HSE06 gives In2Ga3PAs4 (100) in Imm2, orthorhombic (8.2 Å thin film) a calculated band gap E_g of 1.66 eV.